First-principles data

Germanium substituting for aluminum (site 3 of 3) in Ca₂MgAu₃Al₄ in C222 (1-in-12 replacement) was studied in r²SCAN+D3(BJ)-ATM, where its substitution energy E_sub equals -0.43 eV. V substituting for Ti in Zr2TiSi2 in P4/mbm (1 in 6) was studied in r²SCAN+SOC, where its substitution energy E_sub equals 0.49 eV. Ni substituting for Co in ScHfRuCo in F-43m (1 in 8) was studied in r²SCAN+rVV10 (remark: doubtful: the cells may be in different spin or electronic states, so their differences needn't come from the stated change), where its substitution energy E_sub equals -1.11 eV. Within r²SCAN+D3(BJ), selenium substituting for tellurium (5-fold site) in beta-TeI (1-in-12 replacement) is found to have a substitution energy E_sub of 0.18 eV.